Computed values

We ran optB88-vdW//rev-vdW-DF2 on SiClOH(ads) → SiOH(ads) + Cl(ads) on Si-terminated tetragonal WSi2(112) (remark: the same calculation in rev-vdW-DF2 missed its lab check) and found that its E_a from the adsorbed reactant is 0.38 eV.